Calculated properties

compound	symmetry	system	theory	result
cubic ScZn3	Fm-3m	-	DFT-PBEsol	density of states within about 0.2 eV of the Fermi level 0.304 states/eV per atom; mean Fermi velocity 7.726 10⁵ m/s
BaIn4GeSi2	P4/mmm	-	hybrid DFT (HSE06)	density of states within about 0.2 eV of the Fermi level 0.432 states/eV per atom
A15 V3Ir	Pm-3n	-	hybrid DFT (HSE06)	density of states within about 0.2 eV of the Fermi level 0.341 states/eV per atom
cubic ScTi3N4	Pm-3m	-	PBEsol+SOC	density of states within about 0.2 eV of the Fermi level 0.396 states/eV per atom
orthorhombic TiCuZnAl	Pmmm	-	WC	density of states within about 0.2 eV of the Fermi level 0.698 states/eV per atom; mean Fermi velocity 3.590 10⁵ m/s
tetragonal Zn3Al	I4/mmm	-	HISS	density of states within about 0.2 eV of the Fermi level 0.264 states/eV per atom; mean Fermi velocity 14.86 10⁵ m/s
orthorhombic Au3In4	Cmmm	-	OFR2	density of states within about 0.2 eV of the Fermi level 0.363 states/eV per atom
tetragonal Pd3Au	I4/mmm	-1.5% biaxial strain parallel to (100)	hybrid DFT (HSE06)	density of states within about 0.2 eV of the Fermi level 0.876 states/eV per atom; mean Fermi velocity 3.856 10⁵ m/s; energy relative to the unstrained cell -0.677 meV/atom; mean in-plane stress, positive in tension 0.661 GPa